DFT results

CoMn2B2 in P4/mbm, tetragonal was studied in r²SCAN+SOC, where its MAE per unit volume equals -0.059 MJ/m³ and its magnetic anisotropy energy (MAE) equals -0.0056 meV per magnetic atom.
MnAsS in Pmn21, orthorhombic was studied in r²SCAN+SOC, where its MAE per unit volume equals 0.0079 MJ/m³ and its magnetic anisotropy energy (MAE) equals 0.0028 meV per magnetic atom.
Within r²SCAN+SOC, MnMgSb in Pnma, orthorhombic is found to have a MAE per unit volume of 0.085 MJ/m³ and a magnetic anisotropy energy (MAE) of 0.033 meV per magnetic atom.
Mn6Ni16P7 in Fm-3m was studied in r²SCAN+SOC, where its MAE per unit volume equals -0.26 MJ/m³ and its magnetic anisotropy energy (MAE) equals -0.086 meV per magnetic atom.